{"compound": "m-Hf0.5Zr0.5O2 (100) slab in vacuum (P21/c, 6 cation layers)", "system": "alternating Hf/Zr layers, NH substituted for O at 2 site(s) per 27 Å² cell on each side", "method": "r²SCAN+rVV10", "remark": "not checked against measurements", "d_1,2 (cation layers numbered from the surface, mean of both surfaces) [Å]": 2.122, "d_2,3 (cation layers numbered from the surface, mean of both surfaces) [Å]": 2.782, "d_3,4 (cation layers numbered from the surface, mean of both surfaces) [Å]": 2.246}